At the HSE06 level, F_S in argyrodite Ag7PS6 (at (0.11, 0.62, 0.12) on the 12b Wyckoff position) shows a (-1/+1) transition level above the valence band of 1.52 eV and a (-1/+1) transition level below the conduction band of 0.45 eV.
According to r2SCAN, a LaMgFe2Al7(010) slab (space group Pbam) (outermost layer Al, subsurface LaAl2) has a surface relaxation Δz of the outer Al atoms (relative to the slab center, outward positive) of -0.04 Å.
According to r2SCAN, a ScTi2Cu4(001) slab (space group I4/mmm) (outermost layer Sc, subsurface Cu and, on the other side, outermost layer Cu, subsurface Cu and Ti) has an average surface energy of 1.87 J/m² and a tensile surface stress averaged over both faces and all in-plane directions of 1.8 N/m.
At the r2SCAN level, neutral Va_O in tetragonal spinel CuRh2O4 (O-rich regime) shows a formation energy before geometry optimization of 3.29 eV and a ΔM_tot of 0.0 μ_B.